{"compound": "tantalum hemicarbide", "space_group": "P-3m1", "method": "r²SCAN", "mean Bader charge of C [e]": -2.00}